the gas-phase dissociative ionization e⁻ + C6H5Cl → C6H4Cl⁺ (SMILES Clc1[c]cccc1) + H + 2 e⁻, parent molecule: chlorobenzene by r²SCAN-D4//ωB97X-D3(BJ) → 0 K thermochemical limit for the reaction 13.33 eV
gas-phase dissociative electron attachment e⁻ + MoCp → Mo + Cp⁻ by CCSD(T)//ωB97X-D3(BJ) (remark: not checked against measurements) → 0 K thermochemical limit for the reaction 0.54 eV
electron-impact dissociative attachment of HNSi gas forming SiN and H⁻, parent molecule: iminosilylene by ωB97M-V//ωB97X-D3(BJ) (remark: not checked against measurements) → 0 K thermochemical limit for the reaction 4.71 eV
H⁻ formation from gaseous NH₂F by electron-induced ion-pair dissociation, leaving NHF⁺ by ωB97M-V//ωB97X-D3(BJ) (remark: not checked against measurements; a ground state's spin is unsure) → 0 K thermochemical limit for the reaction 14.69 eV
gas-phase dissociative electron attachment e⁻ + Ir(MeCp) → Ir⁻ + MeCp by B2GP-PLYP-D3(BJ)//ωB97X-D3(BJ) (remark: not checked against measurements) → 0 K thermochemical limit for the reaction 1.54 eV
gas-phase dissociative ionization e⁻ + SnHMe3 → SnMe3 + H⁺ + 2 e⁻ by CCSD(T)//ωB97X-D3(BJ) (remark: not checked against measurements) → 0 K thermochemical limit for the reaction 16.87 eV
gas-phase ion-pair formation e⁻ + ZrCl3(NMe2) → ZrCl3⁻ + NMe2⁺ + e⁻ by PBE0-D3(BJ)//ωB97X-D3(BJ) (remark: not checked against measurements; a ground state's spin is unsure; the ion is taken intact, though it has a lower isomer) → 0 K thermochemical limit for the reaction 11.16 eV
the gas-phase dissociative electron attachment e⁻ + GaH(OtBu) → GaH⁻ + OtBu by B2GP-PLYP-D3(BJ)//ωB97X-D3(BJ) (remark: not checked against measurements) → 0 K thermochemical limit for the reaction 2.49 eV
gas-phase dissociative ionization e⁻ + RuCp(SiH3)(CO)2 → Ru(SiH3)(CO)2⁺ (rearranged) + Cp + 2 e⁻ by ωB97M-V//ωB97X-D3(BJ) (remark: not checked against measurements) → 0 K thermochemical limit for the reaction 11.57 eV
Te–O bond cleavage on electron attachment to gas-phase TeO giving O⁻ and neutral Te by ωB97M-V//ωB97X-D3(BJ) (remark: not checked against measurements) → 0 K thermochemical limit for the reaction 2.10 eV
gas-phase ion-pair formation e⁻ + AsH(vinyl) → AsH⁻ + C2H3⁺ + e⁻ by PBE0-D3(BJ)//ωB97X-D3(BJ) (remark: not checked against measurements) → 0 K thermochemical limit for the reaction 10.70 eV
gas-phase dissociative ionization e⁻ + Si(vinyl)F3 → SiF3⁺ + C2H3 + 2 e⁻ by PBE0-D3(BJ)//ωB97X-D3(BJ) (remark: not checked against measurements) → 0 K thermochemical limit for the reaction 13.70 eV